DFT results

Formula & Case & Functional & Remark & Result \\
\hline
bare (-111) surface of monoclinic HfO2 & Si atom (in C2H6ClSi; bonded to 2 C and Cl, and to O of the surface) of reacted SiMe2Cl2 (split into C2H6ClSi (on Hf and O) and Cl (on Hf)), adsorbed at a surface density of 0.76 × 10¹⁴ per cm² & r²SCAN+rVV10 & other products may be lower & shortest bond length Si-C 1.84 Å; longest bond length Si-C 1.86 Å; bond length Si-Cl 2.15 Å; bond length Si-O (to the surface) 1.63 Å; height above the adsorbate-free surface's top heavy atom 1.6 Å \\
GaAs(100)-(2×2), ending in As dimers with one H each & Si atom (in C5H16NSi, which has no bond to the surface; bonded to 3 C and N) of reacted SiMe3(NMe2) (turned into C5H16NSi (with H from the slab, with no bond to the surface)), adsorbed at a surface density of 0.78 × 10¹⁴ per cm² & r²SCAN+rVV10 & other products may be lower & shortest bond length Si-C 1.85 Å; longest bond length Si-C 1.86 Å; bond length Si-N 1.85 Å; height above the adsorbate-free surface's top heavy atom 3.3 Å \\